compound	system	method	Bader charge of Rh (ground state) [e]	Bader charge of Rh (with the core hole, counting its charge) [e]
clean Rh(111)	surface Rh atom (bonded to 9 Rh, and to Cl and Al of the adsorbate; 0.1 Å above the adsorbate-free surface's top heavy atom) beside intact adsorbed AlMeCl2, at a coverage of 1.01/nm²	r²SCAN on r²SCAN+rVV10 geometries	0.02	-0.09